Computed values

RPBE//r²SCAN+rVV10 predicts that the reaction aniline → C6H6N* + H* (by C-H scission) on clean Ru(10-10) (0.92 nm² cell) (remark: not checked against measurements; its electronic state is in doubt; r2SCAN+rVV10's magnetism here may be an artefact) has an energy change of reaction from isolated reactants to adsorbed products of -1.10 eV.

r²SCAN gives an O atom (bonded to 3 In and 1 Zn; 3.02 Å from the defect) at an O vacancy (charge 0; the missing O was bonded to 1 In and 2 Ga; nearest metals Ga at 1.2 Å, In at 1.9 Å, Ga at 2.1 Å, Ga at 3.3 Å and Zn at 3.4 Å) in amorphous In-Ga-Zn-O (In:Ga:Zn = 2:1:2) (remark: not checked against measurements; a learned potential made the glass; it may ionize in a larger cell; with the core hole its sign may differ) a ΔEB(O 1s, initial state) with respect to the pristine-film O average of -0.48 eV and an initial-state O 1s core-level binding energy shift relative to the same atom in the defect-free structure of -0.16 eV.

r²SCAN+rVV10 gives W(110)-supported Fe5 cluster (lowest form found, unreacted with the surface) (remark: this method missed its lab check) a −E_form per atom of the adsorbed cluster, relative to isolated adatoms (positive = stable) of 0.21 eV, an energy required to detach a single atom from the cluster onto the bare surface as an isolated adatom of 0.28 eV, a ΔE per atom relative to bulk metal of 0.16 eV, an Eb/n relative to isolated gas-phase atoms (positive = bound) of 4.72 eV and an E_3 + E_2 − EN (adsorbed clusters, N the total number of atoms) of 0.35 eV.

harmonic transition-state theory on rev-vdW-DF2 predicts that SiF2CH3_ads → SiFCH3_ads + F_ads on silicon-terminated tetragonal WSi2(112) (remark: this method missed its lab check on barriers; no saddle, as the path falls straight to the products) has a log10 of the rate constant of the forward reaction in s⁻¹ at 200 °C of 9.2, a log10 of the rate constant of the forward reaction in s⁻¹ at 300 °C of 9.7, a log10 of the rate constant of the forward reaction in s⁻¹ at 400 °C of 10.1 and a lg(k_rev/s⁻¹) at 300 °C, site-normalised, unit coverages of 8.4.

r²SCAN+rVV10 gives a loss peak (mostly the Si-H stretch of SiH bonded to three Si) in the infrared difference spectrum (after less before, reacting groups only, field normal to the surface, 20 cm-1 line width) of the step H* + H* → H2(g) (at neighbouring atoms of two dimers in one row (Si-H and Ge-H)) on slab of Si(001) with an otherwise unterminated 2×1 surface (2.4 nm² cell) (remark: not checked against measurements; this method's intensities are noisy on Si and Ge, and weak ones by twofold or more; the product may have lower forms) a per-cell reduction in infrared intensity IIR, from peak height as a single-line equivalent of 13 km/mol.

transition-state theory on rev-vdW-DF2//r²SCAN+rVV10 predicts that the reaction SiMe3Cl → C3H8ClSi* + H* (by C-H scission; SiMe3Cl = chlorotrimethylsilane) on clean Mo(110) (1.12 nm² cell, gas at 10 Pa) (remark: this method missed its lab check on sticking probabilities; with estimated vibrations) has a log10 of the first-order rate constant for reaction of the adsorbed species, in s⁻¹, at 250 °C of 7.9.

r²SCAN gives an O atom (bonded to 1 Ga and 3 Zn; 3.99 Å from the defect) at an O vacancy holding two H (charge +2; as one H on metal and a hydroxyl; the missing O was bonded to 1 In, 1 Ga and 2 Zn; nearest metals Ga at 1.9 Å, Zn at 2.0 Å, Zn at 2.2 Å, In at 3.1 Å and Ga at 3.5 Å) in amorphous In-Ga-Zn-O (In:Ga:Zn = 1:3:6) (remark: not checked against measurements; a learned potential made the glass; without the cell's charged background, about 0.2 eV higher per unit of positive charge; with the core hole its sign may differ) a ΔEB(O 1s, initial state) with respect to the pristine-film O average of 0.25 eV and an initial-state O 1s core-level binding energy shift relative to the same atom in the defect-free structure of 0.06 eV.

HSE06 ΔSCF on r²SCAN geometries gives a N_B center in hexagonal BN (at the measured lattice, charge 0, atom: N with 3 N at 1.48 Å, part of the defect) (remark: such values missed their lab check) a N 1s core-electron binding energy shift (ΔCEBE) relative to the pristine lattice of 3.68 eV.

DFT-LDA predicts that TiO2 crystallized in the anatase phase ((101) film at -1% biaxial strain, space group C2/m, the ideal anatase cell's axes) (remark: not checked against measurements) has an a-axis lattice constant of 3.764 Å, a cell length b of 3.705 Å, a c of 9.411 Å, a cell volume divided by the number of formula units of 32.80 Å3 and a maximum deviation of the cell angles from 90° of 1.0 deg.

B2GP-PLYP-D3(BJ)//ωB97X-D3(BJ) gives the gas-phase dissociative ionization e⁻ + ZrCl3(NHtBu) → ZrCl3 + NHtBu⁺ (rearranged) + 2 e⁻ (remark: not checked against measurements) a 0 K thermochemical threshold energy of 9.22 eV.

r²SCAN-D4//ωB97X-D3(BJ) predicts that the gas-phase dissociative electron attachment e⁻ + SiMeCl → SiMe + Cl⁻ (remark: not checked against measurements) has a 0 K thermochemical threshold energy of 0.94 eV.

r²SCAN+rVV10 gives a surface Hf atom (bonded to 6 O, and to N of the adsorbate; 1.2 Å below the adsorbate-free surface's top heavy atom) beside reacted SiMe3(NHSiMe3) (split into C3H9Si (on O) and C3H10NSi (on Hf)) on clean m-HfO2(-111) (coverage 0.76 per nm²) (remark: other products may be lower) a minimum Hf–O bond length of 2.06 Å, a maximum bond distance r_max(Hf–O) of 2.36 Å and a d(Hf–N_ads) of 2.10 Å.

RPBE//r²SCAN+rVV10 gives the reaction In(CH3)3(g) + NH2* → NH(In(CH3)2)* + CH4(g) (exchange with a surface group; the two bonds swap partners) at a surface Al atom on otherwise clean AlN(10-10) (a neighbouring N bears H, 1.23 nm² cell) (remark: not checked against measurements; other bonds change too; the reference surface relaxed to a lower form; the surface rearranged as it relaxed) an Eb,rev referenced to the adsorbed products of 1.48 eV.

a collision-limit estimate on ωB97M-V//PBE0-D3(BJ) gives the gas-phase reaction Co(MeCp)(C2H4)2 → Co(C2H4)2 + MeCp (remark: not checked against measurements; unsure, as CCSD(T) disagrees; spin-contaminated) a log10 of the upper limit to the high-pressure-limit rate constant (s⁻¹) at 200 °C of -8.2, a log10 of the upper limit to the high-pressure-limit rate constant (s⁻¹) at 300 °C of -3.1 and a log10 of the upper limit to the high-pressure-limit rate constant (s⁻¹) at 400 °C of 0.5.

GGA-PBEsol predicts that a random distribution of Al on the Ni sublattice of Ni2Al3 [#164] (3.0 per 100 lattice sites, or 8% of the Ni sites) has a typical Ni–Ni nearest-neighbor distance of 2.72 Å, a typical dNN(Ni→Al) of 2.41 Å and a typical Al–Al nearest-neighbor distance of 2.68 Å.

r²SCAN+rVV10 predicts that Si-doped monoclinic ZrO2 (P21/c) with 12.5% of the cations substituted and the dopants clustered on neighboring sites (stress-free, Zr28Si4O64 cell) (remark: not checked against measurements; the monoclinic phase is strongly distorted) has a calculated VBM–CBM gap (counting any defect levels) of 3.9 eV.